Compound & Functional & Remark & Result \\
\hline
orthorhombic InI(001)/hexagonal MoTe$_2$(0001) junction & r2SCAN+rVV10 with HSE06 band edges & - & band offset VBM(InI) − VBM(MoTe$_2$) 0.294 eV; band offset CBM(InI) − CBM(MoTe$_2$) 0.502 eV \\
P2/c InNbO4(010) on Pnma BaCl2(001) & r2SCAN+rVV10 with HSE06 band edges & - & band offset VBM(InNbO$_4$) − VBM(BaCl$_2$) -0.166 eV; band offset CBM(InNbO$_4$) − CBM(BaCl$_2$) -1.55 eV \\
monoclinic Pb$_2$O$_3$(10$\bar{1}$)/orthorhombic MgB$_4$(001) junction & r2SCAN+rVV10 with HSE06 band edges & - & band offset VBM(Pb$_2$O$_3$) − VBM(MgB$_4$) -2.01 eV; band offset CBM(Pb$_2$O$_3$) − CBM(MgB$_4$) -0.699 eV \\
cubic BaTe(100)/cubic Si(100) junction, coincidence cell 3 & r2SCAN+rVV10 with HSE06 band edges & - & band offset VBM(BaTe) − VBM(Si) -1.12 eV; band offset CBM(BaTe) − CBM(Si) -0.195 eV \\
orthorhombic TlF(201)/cubic Si(110) junction, coincidence cell 2 & r2SCAN+rVV10 with HSE06 band edges & - & band offset VBM(TlF) − VBM(Si) -2.01 eV; band offset CBM(TlF) − CBM(Si) 0.372 eV \\
orthorhombic Cs$_2$S$_3$(110)/tetragonal SnO$_2$(110) junction & r2SCAN+rVV10 with HSE06 band edges & - & band offset VBM(Cs$_2$S$_3$) − VBM(SnO$_2$) 2.66 eV; band offset CBM(Cs$_2$S$_3$) − CBM(SnO$_2$) 2.22 eV \\
orthorhombic Sb$_2$S$_3$(100)/β-Mg$_2$Si(110) junction, coincidence cell 2 & r2SCAN+rVV10 with HSE06 band edges & - & band offset VBM(Sb$_2$S$_3$) − VBM(Mg$_2$Si) -0.604 eV; band offset CBM(Sb$_2$S$_3$) − CBM(Mg$_2$Si) 0.643 eV \\
P21/c As2S3(010) on P63/mmc GaSe(0001) & r2SCAN+rVV10 with HSE06 band edges & - & band offset VBM(As$_2$S$_3$) − VBM(GaSe) -0.779 eV; band offset CBM(As$_2$S$_3$) − CBM(GaSe) 0.132 eV \\
rhombohedral TlErS$_2$(0001)/cubic GaAs(111)B junction & r2SCAN+rVV10 with HSE06 band edges & 4f levels left out & band offset VBM(TlErS$_2$) − VBM(GaAs) -1.53 eV; band offset CBM(TlErS$_2$) − CBM(GaAs) -1.02 eV \\
rhombohedral CuGaO$_2$(01$\bar{1}$2)/monoclinic Ga$_2$O$_3$(100) junction, coincidence cell 2 & r2SCAN+rVV10 with HSE06 band edges & - & band offset VBM(CuGaO$_2$) − VBM(Ga$_2$O$_3$) 2.60 eV; band offset CBM(CuGaO$_2$) − CBM(Ga$_2$O$_3$) 0.870 eV \\
B1 MgO(100)/half-Heusler NbFeSb(100) junction & r2SCAN+rVV10 with HSE06 band edges & - & band offset VBM(MgO) − VBM(NbFeSb) -2.66 eV; band offset CBM(MgO) − CBM(NbFeSb) 2.78 eV \\
orthorhombic SiS$_2$(110)/tetragonal AgLaOS(001) junction, coincidence cell 3 & r2SCAN+rVV10 with HSE06 band edges & - & band offset VBM(SiS$_2$) − VBM(AgLaOS) -2.68 eV; band offset CBM(SiS$_2$) − CBM(AgLaOS) -1.20 eV \\
cubic ZnSe(110)/cubic HgF$_2$(110) junction & r2SCAN+rVV10 with HSE06 band edges & - & band offset VBM(ZnSe) − VBM(HgF$_2$) 2.26 eV; band offset CBM(ZnSe) − CBM(HgF$_2$) 2.11 eV \\
hexagonal SrP(10$\bar{1}$0)/sillenite-type Bi$_{12}$SiO$_{20}$(110) junction & r2SCAN+rVV10 with HSE06 band edges & - & band offset VBM(SrP) − VBM(Bi$_{12}$SiO$_{20}$) 2.43 eV; band offset CBM(SrP) − CBM(Bi$_{12}$SiO$_{20}$) 0.195 eV \\
C2/c BiVO4(11-1) on P63mc ZnO(10-10) & r2SCAN+rVV10 with HSE06 band edges & - & band offset VBM(BiVO$_4$) − VBM(ZnO) 0.0130 eV; band offset CBM(BiVO$_4$) − CBM(ZnO) 0.630 eV \\
cubic GaSb(110)/orthorhombic Ca$_2$Si(011) junction & r2SCAN+rVV10 with HSE06 band edges & - & band offset VBM(GaSb) − VBM(Ca$_2$Si) -0.371 eV; band offset CBM(GaSb) − CBM(Ca$_2$Si) -0.433 eV \\